1. monoclinic ZrCeSr2O6 in P21/c, temperature: 2400: PET-OMat corrected by r²SCAN+U, by classical dynamics at 300 K linear expansion coefficient α at room temperature from MD with a DFT-corrected force field 10.1 ppm/K